Benchmark for sørensenite (Na4Be2SnSi6O18·2H2O)

### Density
| source | value | notes |
|---|---|---|
| r2SCAN | 2.94 g/cm³ | calculated |
| measured | 2.9 g/cm³ | sorensenite, single crystal |
| measured | 2.92 g/cm³ | sorensenite, from X-ray cell |